Simulation summary

According to PBEsol+DMFT at 600 K with no U on the anions, Fe3CrV4O16 (P2/m) (double counting: following, bands: pbesol, kelvin: 600, wavelength: 633) has a reflectance at 633 nm by DMFT of 20 %, an absorption coefficient at 633 nm by DMFT of 3.1 per μm, a photon energy at which an insulator's absorption reaches 5 per μm by DMFT of 2.4 eV and a solar absorptance of an insulator's 200 nm film by DMFT of 33 %. At the r²SCAN+DMFT at 600 K with U = 13 eV and with a U on the anions level, Bi₂NiO₆ (P4₂/mnm, tetragonal) (u: 13.0, double counting: following, bands: r2scan, kelvin: 600, wavelength: 633) shows a reflectance at 633 nm by DMFT of 18 %, an absorption coefficient at 633 nm by DMFT of 2.7 per μm, a photon energy at which an insulator's absorption reaches 5 per μm by DMFT of 2.2 eV and a solar absorptance of an insulator's 200 nm film by DMFT of 46 %.